[r²SCAN] GaRh7 (Fm-3m): electron-phonon coupling strength λ = 0.390, electronic mean free path ℓ at 300 K = 6.470 nm
[r²SCAN] Cu2Zn3V (P4/mmm) (remark: doubtful): electron-phonon coupling strength λ = 0.362
[r²SCAN] VTa2B4 (Immm): electron-phonon coupling strength λ = 0.369, electronic mean free path ℓ at 300 K = 8.475 nm
[PBEsol] CoIrSi2 (Pmn2_1) (remark: doubtful): electron-phonon coupling strength λ = 0.438, electronic mean free path ℓ at 300 K = 3.004 nm
[PBEsol] ScSi2 (Cmcm): electron-phonon coupling strength λ = 0.377, electronic mean free path ℓ at 300 K = 8.987 nm
[r²SCAN] AlCuMg (Cmcm): electron-phonon coupling strength λ = 0.304, electronic mean free path ℓ at 300 K = 16.49 nm
[r²SCAN] bcc molybdenum, +1% uniaxial strain along [110]: electron-phonon coupling strength λ = 0.422, electronic mean free path ℓ at 300 K = 13.13 nm [experiment: unstrained Mo (bcc, Im-3m): electron–phonon coupling constant = 0.41 (by McMillan's formula, from McMillan equation with mu* = 0.13)]
[PBEsol] Al2AgRu2Ti (Cmmm): electron-phonon coupling strength λ = 0.328, electronic mean free path ℓ at 300 K = 7.051 nm
[r²SCAN] Ta2TiC2 (Immm): electron-phonon coupling strength λ = 0.459, electronic mean free path ℓ at 300 K = 5.455 nm
[r²SCAN] Ir3Ru (Pm-3m): electron-phonon coupling strength λ = 0.459, electronic mean free path ℓ at 300 K = 7.652 nm
[PBEsol] IrSc2 (I4/mmm) (remark: doubtful): electron-phonon coupling strength λ = 0.448
[PBEsol] Cu4InMg (F-43m): electron-phonon coupling strength λ = 0.340, electronic mean free path ℓ at 300 K = 11.25 nm
[r²SCAN] Sc4N3 (Pm-3m): electron-phonon coupling strength λ = 0.264, electronic mean free path ℓ at 300 K = 4.945 nm
[r²SCAN] MoP2 (molybdenum diphosphide) (C2/m): electron-phonon coupling strength λ = 0.332, electronic mean free path ℓ at 300 K = 6.595 nm
[PBEsol] Nb3ZrC4 (Cmmm): electron-phonon coupling strength λ = 0.681, electronic mean free path ℓ at 300 K = 4.633 nm
[PBEsol] Ba3Ca (Fm-3m), on the lattice of Ba3Sr: electron-phonon coupling strength λ = 0.498, electronic mean free path ℓ at 300 K = 3.577 nm